- Sr6BiAl(BO3)6 (R-3), (10-11) surface, ending in half a plane of AlO2 over O: r2SCAN surface energy 1.25 J/m²
- Zr<sub>2</sub>Ni<sub>2</sub>GaBi (I-42d), (101) face, a half layer of Ni termination above ZrBi, Ni and ZrGa: r2SCAN surface energy 1.72 J/m²